Relaxed structures from a DFT study of the recoil ejection of F from the surface of a rearranged form of amorphous HfO2 with F

They can include metastable forms, forms that only their symmetry keeps from distorting, and reference structures, such as a clean host or a free molecule. Many lattices were held, and may come from another functional. Learned potentials proposed many of the starting structures, and made any amorphous part.

A slab (8 F, 6 H, 28 Hf and 55 O atoms), relaxed in r2SCAN with the first 49 atoms held:
97
Lattice="11.0452 0 0 -0.3012 10.8187 0 0 0 27" pbc="T T F"
H 3.936 6.808 2
O 4.146 7.474 2.655
H 0.503 1.544 3.021
H 2.618 3.776 3.006
O 1.034 0.885 3.479
O 1.971 3.436 3.627
H 6.892 8.544 3.691
O 1.544 9.102 3.869
O 9.528 8.735 4.066
Hf 3.057 7.979 4.209
H 4.377 10.627 4.22
O 2.018 6.307 4.3
O 4.565 9.685 4.311
O 6.901 8.257 4.61
Hf -0.088 9.996 4.559
O 10.165 4.413 4.75
Hf 2.333 1.742 4.914
O 4.261 1.959 4.916
Hf 1.026 4.792 4.981
H 6.879 6.044 4.958
O 9.872 0.572 5.287
O 6.962 5.309 5.578
O 7.57 2.533 5.751
Hf 8.725 8.243 5.782
O 1.72 0.124 5.932
Hf 5.617 9.168 6.042
O 1.548 3.061 6.13
Hf 8.717 4.309 6.109
O 3.958 7.954 6.117
Hf 5.618 2.347 6.356
O 9.403 6.454 6.389
O 10.53 9.066 6.431
O 5.564 0.263 6.567
Hf 8.797 1.012 6.78
O 7.66 9.826 6.836
O 0.983 5.385 6.872
O 5.046 4.194 6.951
O 6.887 7.56 6.973
O 9.74 2.813 7.215
Hf 6.206 5.764 7.69
O 1.466 8.172 7.661
Hf 0.732 10.249 7.7
Hf -0.152 6.857 7.828
Hf 0.517 3.438 7.92
O 7.726 4.499 7.956
O 4.279 2.079 8.061
O 6.846 1.814 8.203
Hf 3.387 7.977 8.179
O 5.192 9.052 8.168
O 10.046 0.166 8.223
O 1.03 1.487 8.36
O 4.203 6.122 8.364
Hf 5.167 0.314 8.62
O 10.321 5.041 8.634
O 2.828 10.212 8.556
O 9.34 8.107 8.722
Hf 7.329 8.74 8.744
Hf 4.117 3.97 8.887
O 2.143 4.015 9.125
O 6.681 6.936 9.401
Hf 7.561 3.059 9.532
O 6.652 10.527 9.459
O 5.953 4.482 9.737
O 0.474 9.853 9.813
Hf 10.85 1.036 10.013
O 0.304 6.939 9.972
O 8.921 1.67 10.139
O 2.853 8.084 10.148
O 0.014 3.142 10.22
O 4.488 0.225 10.586
Hf 10.236 5.162 10.618
Hf 2.337 10.256 10.636
O 3.914 2.91 10.747
Hf 9.881 8.529 10.697
O 7.881 8.942 10.768
O 8.386 4.327 10.929
O 6.62 1.96 10.96
Hf 7.097 5.898 11.015
Hf 7.922 0.174 11.118
O 1.68 1.256 11.065
Hf 1.922 3.43 11.099
O 3.169 5.389 11.235
O 8.991 6.693 11.238
O 9.631 10.535 11.385
Hf 1.869 6.945 11.468
O 0.765 5.079 11.804
Hf 4.931 1.677 11.947
F 2.175 9.085 12.245
F 0.066 7.921 12.258
O 5.827 5.974 12.466
F 6.595 0.204 12.667
F 2.703 3.533 13.038
F 3.746 0.671 13.103
F 5.255 3.341 13.138
Hf 4.168 5.135 13.059
F 2.841 6.756 13.292
F 4.176 5.231 14.954
